First-principles data

With SG4, we obtain for Al2 Lu1 O6 Y1 [P-3m1] a median ħω of optical transitions of 10.02 eV.
With r2SCAN+rVV10, we obtain for cubic rubidium cadmium fluoride a median ħω of optical transitions of 14.86 eV.
Calculations on Mg1 O6 W1 Zn2 [P21/c] with hybrid DFT (HSE06) yield a median ħω of optical transitions of 8.258 eV.
With DFT-PBEsol, we obtain for Ca3SnF2 [Cmcm] (at 1 GPa) a median ħω of optical transitions of 2.163 eV.
Calculations on Hg2 Se1 Te2 Zn1 [P3m1] (at 2 GPa) with TASK yield a median ħω of optical transitions of 3.844 eV.
Calculations on Ba2 Cu1 In1 O3 S1 [P4/nmm] (+1.5% shear strain between [110] and [001]) with hybrid DFT (HSE06) yield a median ħω of optical transitions of 7.787 eV.
Calculations on Cd1 Mg2 O3 [P2/m] with DFT (r2SCAN) yield a median ħω of optical transitions of 9.800 eV.
Calculations on ordered Al2Te0.5Se2.5 [C2] with G0W0+BSE yield a median ħω of optical transitions of 5.145 eV.
Calculations on α-Ga2O3 [R-3c] with DFT-PBEsol yield a median ħω of optical transitions of 9.382 eV.
Calculations on β-copper gallium oxide (-1.6% uniaxial strain along [001]) with DFT (r2SCAN) yield a median ħω of optical transitions of 4.495 eV, an E_strain of 1.126 meV per atom and a stress along the uniaxial loading direction (positive for tension) of -1.990 GPa.
With DFT (LDA), we obtain for Ca1 Se3 Sn2 [P-3m1] a median ħω of optical transitions of 2.836 eV.
With MS-B86bl, we obtain for AgSnTlS3 [Cmcm] a median ħω of optical transitions of 3.426 eV.